IrZrSc (space group Pnma) by r2SCAN meta-GGA -> average interband contribution to Im(ε) in the 800–2500 nm range 26